Simulation summary

F-covered AlN(0001), θ = 0.75 per top Al atom, recoil ejection of AlF2 from the surface, one trajectory at a recoil energy of 18.94 eV, collective outward-normal kick to AlF2 including bridging ligands, 3 Al-N and 2 F-Al surface bonds, Al 1.69 Å below the highest atom, 1.00 nm² cell, 0 K by r²SCAN molecular dynamics => Ek of AlF2 normal to the surface (t = 7.31 fs) 16.28 eV, Ek of AlF2 normal to the surface (t = 15.2 fs) 12.08 eV, Ek of AlF2 normal to the surface (t = 23.63 fs) 8.94 eV, Ek of AlF2 normal to the surface (t = 35.3 fs) 6.56 eV, Ek of AlF2 normal to the surface (t = 47.17 fs) 5.00 eV, Ek of AlF2 normal to the surface (t = 60.28 fs) 3.47 eV